Calculated properties

crystal	symmetry	system	functional	remark	result	experiment
Ga2CO	P3m1	at 5 GPa	PBE	-	mean density of states in a window of roughly ±0.2 eV centred on E$_{F}$ 0.125 states/eV per atom	-
ordered In$_{0.75}$Ga$_{0.25}$P	I$\bar{4}$2m	in the In$_{3}$GaSe$_{4}$ lattice	PBEsol	-	mean density of states in a window of roughly ±0.2 eV centred on E$_{F}$ 0.844 states/eV per atom	-
PtNiGeSi	Pm	+3% biaxial strain in the (100) plane, other dimensions held	PBE	-	mean density of states in a window of roughly ±0.2 eV centred on E$_{F}$ 0.336 states/eV per atom; energy relative to the unstrained structure 23.53 meV per atom; half-trace of the in-plane stress tensor (compression negative) 7.653 GPa	-
NbReSe$_{4}$	P$\bar{6}$m2	-	LDA	-	mean density of states in a window of roughly ±0.2 eV centred on E$_{F}$ 0.754 states/eV per atom	-
SbVSe4	P-6m2	+0.5% uniaxial strain along [11-20]	LDA	-	mean density of states in a window of roughly ±0.2 eV centred on E$_{F}$ 0.515 states/eV per atom; spin polarisation near the Fermi level -30.49 %; highest spin moment of any atom 0.982 μB	-
Ru$_{7}$Ni$_{3}$	Amm2	-1.6% (100) biaxial strain	r2SCAN	-	mean density of states in a window of roughly ±0.2 eV centred on E$_{F}$ 1.002 states/eV per atom; energy relative to the unstrained structure 13.25 meV per atom; half-trace of the in-plane stress tensor (compression negative) -10.67 GPa	-
SbTe4	P4/mcc	-	PBEsol	doubtful	mean density of states in a window of roughly ±0.2 eV centred on E$_{F}$ 0.363 states/eV per atom	-
BiFeO$_{3}$	R3c	(10$\bar{1}$0) in-plane biaxial strain of +2%, no out-of-plane cell relaxation	LDA	-	mean density of states in a window of roughly ±0.2 eV centred on E$_{F}$ 0.668 states/eV per atom; spin polarisation near the Fermi level -62.62 %; highest spin moment of any atom 2.284 μB; half-trace of the in-plane stress tensor (compression negative) 5.452 GPa	unstrained BiFeO3 (R3c): ordered moment = 3.75 μB (for Fe)
MoReSe$_{3}$S	-	nanosheet, uniaxially strained by +2.4% along a shortest lattice vector	MS2	-	mean density of states in a window of roughly ±0.2 eV centred on E$_{F}$ 0.524 states/eV per atom	-
WNb	Cmmm	-	WC	-	mean density of states in a window of roughly ±0.2 eV centred on E$_{F}$ 0.602 states/eV per atom; average Fermi velocity 7.749 10⁵ m/s	-
zincblende Sn$_{0.5}$Ge$_{0.5}$	-	-	PBE+SOC	doubtful	mean density of states in a window of roughly ±0.2 eV centred on E$_{F}$ 0.062 states/eV per atom	-
LaHF	F-43m	at 12 GPa	PW91+U	-	mean density of states in a window of roughly ±0.2 eV centred on E$_{F}$ 0.412 states/eV per atom; average Fermi velocity 4.430 10⁵ m/s	-
AuZn$_{2}$Ga$_{2}$	Ccc2	-1% (010) biaxial strain	PBE	doubtful: the k-mesh, or the interpolation on it, may be too coarse	mean density of states in a window of roughly ±0.2 eV centred on E$_{F}$ 0.299 states/eV per atom	-
GeZrN$_{2}$	P$\bar{6}$m2	-	PBEsol	doubtful	mean density of states in a window of roughly ±0.2 eV centred on E$_{F}$ 0.286 states/eV per atom	-
TiIr$_{4}$Al	F$\bar{4}$3m	-	r2SCAN+rVV10	-	mean density of states in a window of roughly ±0.2 eV centred on E$_{F}$ 0.773 states/eV per atom	-
CsCl-type AuZn	-	-	SCAN	-	mean density of states in a window of roughly ±0.2 eV centred on E$_{F}$ 0.224 states/eV per atom	-